First-principles data

At the r2SCAN+U level, YBiFe2O6 (space group R3) shows a heat of formation of -2.17 eV per atom.
At the r²SCAN level, SrPd2GeSi (space group I4mm, tetragonal) shows a reflectance at a wavelength of 450 nm of 30 %, a reflectance at a wavelength of 550 nm of 52 %, a reflectance at a wavelength of 633 nm of 61 % and a reflectance at a wavelength of 650 nm of 59 %.
At the r²SCAN level, Zr2Ir3In2 (space group R-3m) shows a L* value of 74, a CIE a* of -1, a b* coordinate in CIELAB colour space of 6 and a C* value in CIELAB color space of 6.
At the r²SCAN level, La2Pd3ZnAl4 (space group P-4m2) shows a 3d orbital population per Zn atom (occupied states) of 9.9, an E_F-referenced center of mass of the occupied Zn 3d partial DOS of -7.44 eV, a 3p orbital population per Al atom (occupied states) of 2.2 and an E_F-referenced center of mass of the occupied Al 3p partial DOS of -2.51 eV.